[DFT (PBE)] ordered NbAs0.5P0.5 (No. 8): min. optical phonon freq. at Γ (imag. as negative) = 138.1 cm⁻¹